The F-H pair (F_O–Hᵢ) in monoclinic hafnium oxide (P2₁/c, #14) (lowest formation energy configuration for each q) was studied in hybrid DFT (HSE06) (remark: the pair may not be bound; it may have changed its form; not checked against measurements), where its (+2/0) charge transition level above the VBM at -2% biaxial strain in the (001) plane equals 3.777 eV. Within r²SCAN+rVV10, a single Ru adatom on freestanding graphene with a four-atom hole (one C and its three neighbours) passivated by one H per rim atom (6 rim atoms) (at its adsorption site) is found to have an atoms-in-molecules (AIM) charge on Ru of 0.52 e, a Hirshfeld spin moment of Ru of 0.00 Bohr magnetons, a total spin moment of the cell of 0 Bohr magnetons and a d_min(Ru–C) of 2.06 Å. The reaction Ru(EtCp)2 → C14H17Ru* + H* (by C-H scission, on the surface's metal atoms; Ru(EtCp)2 = bis(ethylcyclopentadienyl)ruthenium) at a full inhibitor layer of dichlorodimethylsilane (bound by SiMe2Cl2 → SiC2H6Cl* + Cl*; 1.7 per nm²), less one molecule per cell, on bare TiN(100) surface (cell footprint 1.78 nm²) was studied in r²SCAN+rVV10 (remark: not checked against measurements; from a constrained structure, not a true saddle; its electronic state is in doubt; other bonds change too), where its TS energy relative to separated reactants equals -0.25 eV, its activation energy Ea referenced to the adsorbed state equals 1.14 eV and its ΔETS = ETS(with inhibitor) − ETS(without inhibitor), best site on each surface equals -0.58 eV. the reaction MoNF2* → MoF2* + N* on Mo/N-terminated β-Mo2N(001) was studied in harmonic transition-state theory on optB88-vdW//rev-vdW-DF2 (remark: the same calculation in rev-vdW-DF2 missed its lab check on barriers; the saddle has no imaginary mode on a rigid slab; the barrier may be too low, as DFT didn't follow the whole path), where its 200 °C forward rate constant, log10(k/s⁻¹) equals 0.6, its 300 °C forward rate constant, log10(k/s⁻¹) equals 2.8, its 400 °C forward rate constant, log10(k/s⁻¹) equals 4.4 and its log10 of the site-normalized backward rate constant in s⁻¹ at unit coverages, 300 °C equals 2.2. the isolated neutral Ar–Cd diatomic system (state: lowest found, energy reference: free atoms) was studied in scalar-relativistic MP2 (remark: not checked against measurements), where its interaction energy at a separation of 1.4 Å equals 29.09 eV, its interaction energy at a separation of 1.5 Å equals 20.25 eV, its interaction energy at a separation of 1.6 Å equals 14.18 eV, its interaction energy at a separation of 1.8 Å equals 7.132 eV, its interaction energy at a separation of 2 Å equals 3.734 eV and its interaction energy at a separation of 2.2 Å equals 2.019 eV. Within r²SCAN+rVV10//rev-vdW-DF2, CHCCHCHCC adsorbed on Mo(110) (remark: the same calculation in rev-vdW-DF2 missed its lab check) is found to have a formation energy (reference species: CH₄(g), H₂(g)) of 4.81 eV. Within LAK on r²SCAN geometries, an O atom (bonded to 2 In, 1 Ga and 1 Zn; 3.64 Å from the defect) at interstitial H (charge -1; as a hydroxyl; nearest metals Zn at 2.4 Å, In at 2.6 Å, In at 2.6 Å, In at 2.9 Å and Zn at 3.2 Å) in low-density a-InGaZnO₄ (ρ = 4.75 g/cm³) (remark: such values missed their lab check; a learned potential made the glass; it may ionize in a larger cell; metals trap two of the electrons, and in HSE06 such forms are almost never as stable as charge +1) is found to have a ¹⁷O quadrupole coupling constant (C_Q) of 2.81 MHz. the gas-phase reaction SiH3(NEt2) + HF → SiH3F + HNEt2 was studied in transition-state theory on ωB97M(2)//PBE0-D3(BJ) (remark: not checked against measurements; the barrier from the reactants' complex may be much higher), where its log10 of the pseudo-first-order rate coefficient (s⁻¹) at 200 °C under 100 Pa of the co-reactant equals 0.9, its log10 of the pseudo-first-order rate coefficient (s⁻¹) at 300 °C under 100 Pa of the co-reactant equals 1.1 and its log10 of the pseudo-first-order rate coefficient (s⁻¹) at 400 °C under 100 Pa of the co-reactant equals 1.2.